Simulation summary

With SG4, we obtain for CeCo2B2C [I4/mmm] a DOS within ~0.4 eV of EF of 0.812 states/eV per atom.
With PBEsol, we obtain for a neutral Fe vacancy in Fe12PtPd3 [Im-3m] (32-atom cell) a DOS within ~0.4 eV of EF of 1.152 states/eV per atom, a spin polarization near the Fermi level of -45.06 %, a net spin magnetisation per cell of 64.71 Bohr magnetons and a max. atomic spin moment ms of 2.772 Bohr magnetons.
Calculations on a neutral H interstitial in HfIrCu4 [F-43m] (24-atom cell, from the pure elements) with HSE06 (remark: doubtful: it includes the strain energy of another functional's geometry) yield a formation enthalpy of -0.2 eV.
With r2SCAN, we obtain for Ca replacing La in orthorhombic LaY2AlO6 [Pmn21, No. 31] (1/4 substitution) a cell length a of 8.826 Å, a b lattice parameter of 5.584 Å, a c-axis lattice parameter of 5.584 Å, a mean distance between the dopant and its 5 nearest neighbours of 2.329 Å and a change in average atomic volume of -1.132 %.